Calculations on Zr3TiN4O2 (No. 8) with MS-B86bl (remark: doubtful: it includes the strain energy of another functional's geometry) yield a mixing energy relative to Ti2N2O and Zr2N2O in the C2/m structure of 6.485 meV/atom.
Calculations on ZrTiN2O (C2/m) with r²SCAN+rVV10 (remark: doubtful: the cell and its end members may not have kept one structure) yield a mixing energy relative to Ti2N2O and Zr2N2O in the C2/m structure of -45.96 meV/atom.